{"formula": "dissociation of adsorbed CH3CH(CH3)OH into adsorbed CH3CH(CH3)O and H on N(CH3)2-precovered Mo(110) (4.5 N(CH3)2 per nm²)", "case": "1.12 nm² surface supercell", "xc": "RPBE//rev-vdW-DF2", "remark": "the layer rearranges into a higher form than its reference, and a lower one may exist; the reactant is unbound in this method, so this means little", "activation barrier from the adsorbed reactant [eV]": 1.64}
{"formula": "reaction Si2Cl6* → 2 SiCl3* on Ni/Si-terminated NiSi(111) precovered with 1.9 acac per nm²", "case": "1.54 nm² cell, acac: acetylacetonate", "xc": "RPBE//rev-vdW-DF2", "remark": "DFT didn't follow the whole path; further bonds break past the saddle; the reactant is unbound in this method, so this means little", "activation barrier from the adsorbed reactant [eV]": 2.77}
{"formula": "the reaction Hf(MeCp)2(CH3)* → Hf(MeCp)(CH3)* + (MeCp)* on Hf/N-terminated HfN(100)", "xc": "RPBE//rev-vdW-DF2", "remark": "DFT didn't follow the whole path", "activation barrier from the adsorbed reactant [eV]": 0.71}
{"formula": "reaction Ta((CH3)3CN)(HN(CH3)2)(N(CH3)2)N* → Ta((CH3)3CN)(N(CH3)2)N* + HN(CH3)2* on N-terminated ε-TaN(10-11)", "xc": "RPBE//rev-vdW-DF2", "activation barrier from the adsorbed reactant [eV]": 0.37}
{"formula": "the reaction SiF2* → SiF* + F* on Pt(111)", "xc": "r²SCAN+rVV10//rev-vdW-DF2", "remark": "the same calculation in rev-vdW-DF2 missed its lab check", "activation barrier from the adsorbed reactant [eV]": 1.64, "energy of the transition state relative to the gas-phase reactant [eV]": -2.33}
{"formula": "cyclo[CH(O)CHCH2CH2CHCH]* + * → cyclo[CH(O)CHCHCH2CHCH]* + H* over Rh(100)", "xc": "RPBE//rev-vdW-DF2", "activation barrier from the adsorbed reactant [eV]": 0.25}
{"formula": "HCOOH* dissociation into HCO* and OH* on Ir(100)", "xc": "r²SCAN+rVV10//rev-vdW-DF2", "remark": "the same calculation in rev-vdW-DF2 missed its lab check", "activation barrier from the adsorbed reactant [eV]": 0.19, "energy of the transition state relative to the gas-phase reactant [eV]": -0.86}
{"formula": "the reaction cyclo[C(CH2)CCHCHCH]* → cyclo[C(CH)CCHCHCH]* + H* on Si-terminated PtSi(011) (axes b < a < c) precovered with 15.8 Si per nm²", "case": "1.58 nm² cell", "xc": "rev-vdW-DF2", "remark": "this method missed its lab check on clean surfaces' barriers; the surface itself rearranges; the layer rearranges into a higher form than its reference, and a lower one may exist; the search may have missed a lower arrangement of the layer", "activation barrier from the adsorbed reactant [eV]": 1.40, "energy of the transition state less that on the clean surface, both relative to the gas [eV]": -0.19}
{"formula": "H loss from adsorbed CH3CH2OH to give CH2CH2OH* and H* on Ru(0001) after preadsorption of 1.9 C5H5 per nm²", "case": "1.59 nm² surface supercell", "xc": "r²SCAN+rVV10//rev-vdW-DF2", "remark": "the same calculation in rev-vdW-DF2 missed its lab check on clean surfaces' barriers", "activation barrier from the adsorbed reactant [eV]": 0.70, "reverse activation barrier from the separately adsorbed products [eV]": 1.05}
{"formula": "H abstraction from adsorbed AlH2Cp, giving adsorbed AlHCp and adsorbed H, on Al/Ru-terminated RuAl(110)", "xc": "rev-vdW-DF2", "remark": "this method missed its lab check; an adsorbate's ring lies on the surface, and has nearly left its metal; the top lies below the separated reactants or products", "activation barrier from the adsorbed reactant [eV]": 0.03}
{"formula": "elementary step *Si2Cl6 → *SiCl2SiCl3 + *Cl on tetragonal-phase MoSi2(110) with mixed Mo/Si termination", "xc": "rev-vdW-DF2", "remark": "this method missed its lab check; the barrier may be too low, as DFT didn't follow the whole path; it probably has a faster way to split", "activation barrier from the adsorbed reactant [eV]": 0.06, "energy of the transition state relative to the gas-phase reactant [eV]": -2.04}
{"formula": "reaction HiPr-amd* → iPr-amd* + H* on Al-terminated NiAl(100)", "case": "HiPr-amd: N,N'-diisopropylacetamidine, iPr-amd: N,N'-diisopropylacetamidinate", "xc": "rev-vdW-DF2", "remark": "this method missed its lab check", "activation barrier from the adsorbed reactant [eV]": 1.03, "energy of the transition state relative to the gas-phase reactant [eV]": -1.73}
{"formula": "reaction Al(C2H5)(dmap)* → Al(dmap)* + C2H5* on Al/Cu-terminated θ-CuAl2(101)", "case": "dmap: 1-dimethylamino-2-propoxide", "xc": "r²SCAN+rVV10//rev-vdW-DF2", "remark": "the same calculation in rev-vdW-DF2 missed its lab check", "activation barrier from the adsorbed reactant [eV]": 1.01}
{"formula": "breakdown of Co(CO)3(NO) already adsorbed on Co/Si-terminated CoSi2(110) into Co(CO)2(NO)* and CO*", "xc": "rev-vdW-DF2", "remark": "this method missed its lab check; a bond is so stretched that an adsorbate may be little more than its pieces; a ligand is bound by another atom than usual; the barrier may be far too high, as the path may not begin at the reactant's lowest pose; it probably has a faster way to split; the saddle is mainly another motion than the bond's breaking", "activation barrier from the adsorbed reactant [eV]": 0.56}
{"formula": "the reaction Al(C2H5)3* → Al(C2H5)2* + C2H5* on Al/Sc-terminated Al3Sc(111) precovered with 2.5 Me-amd per nm²", "case": "2.03 nm² cell, Me-amd: N,N'-dimethylacetamidinate", "xc": "RPBE//rev-vdW-DF2", "remark": "the layer rearranges into a higher form than its reference, and a lower one may exist; the reactant is unbound in this method, so this means little", "activation barrier from the adsorbed reactant [eV]": 0.66}
{"formula": "splitting of chemisorbed SiClI2 into adsorbed SiClI and an iodine adatom on Si-terminated Mo5Si3(110)", "xc": "rev-vdW-DF2", "remark": "this method missed its lab check; further bonds break past the saddle", "activation barrier from the adsorbed reactant [eV]": 0.15}